Simulation summary

- the gas-phase dissociative electron attachment e⁻ + GeH3(hmds) → GeH3⁻ + hmds, hmds: bis(trimethylsilyl)amido: r²SCAN-D4//ωB97X-D3(BJ) (remark: not checked against measurements) thermodynamic energy threshold E_thr at 0 K 1.90 eV
- single Al atom adsorbed at a close-packed step of Ag(100): PBEsol (remark: the same calculation in r2SCAN+rVV10 missed its lab check on barriers) energy barrier for adatom hops across the upper terrace 0.667 eV, Ea for hopping along the step foot 0.449 eV, Ea for step descent by hopping (initial state at the upper step edge) 0.847 eV, ESB for a descending hop (descent transition state relative to terrace transition state) 0.257 eV, exchange barrier for interlayer transport down the step, measured from the upper-edge site 0.274 eV, ΔEES for the exchange mechanism, ETS(descent) − ETS(terrace) -0.317 eV
- interstitially incorporated O close to where an amorphous Al2O3 film meets bixbyite-phase In2O3(001), distance to interface 2 = 0.4 Å, in a-Al2O3, local coordination 2 Al + 1 In at q = +2, 4 Al at q = -2: HSE06 (remark: one site in one model; a metastable level; the defect moves or rebonds away from this site; its depth differs with its charge; this method missed its lab check) (-1/-2) charge transition level above the a-Al2O3 VBM 1.94 eV, depth of the (-1/-2) defect level below the conduction band edge of amorphous Al2O3 3.50 eV
- CH3 adsorbate on the RhAl(110) slab with mixed Al–Rh termination and a pre-existing adlayer of 3.0 PF3 units per nm², surface cell area 1.01 nm²: rev-vdW-DF2 q_ads (Bader) -0.39 e, ΔΦ (after minus before adsorption) -0.17 eV, largest harmonic frequency of the adsorbed species 3017 cm⁻¹
- rutile GeO2 (space group P42/mnm), Ir on Ge's site, charge +1, spin 1, about D2h symmetry, nucleus: Ge with 6 O at 1.87 to 1.95 Å, 3.47 Å from the atom with the most spin, mean of 4 alike: HSE06 (remark: the isotropic part lacks core polarization) germanium-73 hyperfine tensor eigenvalue closest to zero 0.88 MHz, germanium-73 hyperfine tensor eigenvalue with the middle absolute value 0.94 MHz, ⁷³Ge A-tensor eigenvalue of largest magnitude 0.98 MHz
- A-type La2O3, substitutional Cu impurity at the La site, charge +2, spin 1, about C1 symmetry, nucleus: Cu with 4 O at 1.84 to 1.88 Å and 2 La at 3.21 to 3.22 Å, part of the defect, 3.66 Å from the atom with the most spin: HSE06 (remark: not checked against measurements; a lower, rearranged state exists) CQ(⁶³Cu) 75.8 MHz, EFG asymmetry (Vxx − Vyy)/Vzz 0.09
- TiO2(001) (anatase, hydroxylated, terminal OH at 4.7 nm⁻²), surface Ti atom (bonded to 5 O, and to O of the adsorbate; 1.6 Å below the adsorbate-free surface's top heavy atom; one of 2 alike) beside reacted MeSO3H (split into CH3O3S (on Ti) and H (on O)), surface coverage 0.78 nm⁻²: r²SCAN+rVV10 (remark: the real surface's full reconstruction is left out; other products may be lower) shortest Ti–O bond 1.83 Å, maximum Ti–O bond length 1.98 Å, Ti–O(ads) bond length 2.19 Å
- β-Si3N4(0001) (NH2: 6.0 nm⁻², NH: 6.0 nm⁻²), gain peak (mostly the scissor of NH2 bonded to Si) in the infrared difference spectrum (after less before, reacting groups only, field normal to the surface, 20 cm-1 line width) of the step N-H* + RuCp2 → N-Ru(C5H5)* + CpH, cell area 1.5 nm²: r²SCAN+rVV10 (remark: not checked against measurements; the product may have lower forms) IR intensity gain per cell, expressed as a single line of equal peak height 11 km/mol
- metathesis reaction SiH2I2 + SiCl(CH3)3 → SiH2ClI + SiI(CH3)3 in the gas phase: ωB97M-V//ωB97X-D3(BJ) (remark: not checked against measurements) reaction enthalpy ΔHr (298 K) 2.1 kJ mol⁻¹, reaction free energy ΔG at 100 °C and 1 bar -0.2 kJ mol⁻¹, reaction free energy ΔG at 200 °C and 1 bar -1.0 kJ mol⁻¹, reaction free energy ΔG at 300 °C and 1 bar -1.7 kJ mol⁻¹, reaction free energy ΔG at 400 °C and 1 bar -2.5 kJ mol⁻¹
- the aqueous reaction H2O + H16Ge10 (SMILES [GeH2]1[GeH]2[GeH2][GeH]3[GeH2][GeH]1[GeH2][GeH]([GeH2]2)[GeH2]3) → H18Ge10O (SMILES [OH][GeH2][GeH]1[GeH2][GeH]2[GeH2][GeH2][GeH2][GeH]([GeH2]1)[GeH2]2), undissociated molecules at 1 mol/L in pure water, no explicit solvent: r²SCAN-D4/SMD//B3LYP-D4 (remark: checked against only a few measurements) ΔrG(25 °C) 50.4 kJ mol⁻¹
- a-In–Ga–Zn–O with cation ratio In:Ga:Zn = 1:3:2, Ga atom (neighbours O at 1.84, 1.87, 1.89 and 2.09 Å; H at 1.77 Å; nearest metal Zn at 2.93 Å; 1.77 Å from the defect) at interstitial H (charge -1; as H on metal; nearest metals Ga at 1.8 Å, In at 1.9 Å, Ga at 3.1 Å, Ga at 3.3 Å and Ga at 3.3 Å): LAK on r²SCAN geometries (remark: such values missed their lab check; a learned potential made the glass; usually not the lowest form at this charge; includes a lasting rearrangement of the glass) ⁷¹Ga quadrupolar coupling constant C_Q -18.2 MHz, electric-field-gradient (EFG) asymmetry η 0.43
- a-HfO2 (6.7 OH/nm²), Ta atom (in C12H29N3Ta; bonded to 3 N, and to 2 O of the surface) of the adsorbed product of the step O-H* + Ta(NtBu)(NEt2)3 → O-Ta(NtBu)(NEt2)2* + HNEt2, surface coverage 0.84 nm⁻²: r²SCAN ΔSCF on r²SCAN+rVV10 geometries (remark: not checked against measurements; one small patch, and a learned potential made the glass; the product may have lower forms; less sure for a transition metal in a compound) core-level Ta 4f7/2 binding-energy shift (relative to Ta bonded to 4 N in gaseous Ta(NtBu)(NEt2)3) -0.27 eV, initial-state part of the Ta 4f7/2 shift (relative to Ta bonded to 4 N in gaseous Ta(NtBu)(NEt2)3) 0.44 eV, final-state (screening) part of the Ta 4f7/2 shift (relative to Ta bonded to 4 N in gaseous Ta(NtBu)(NEt2)3) -0.71 eV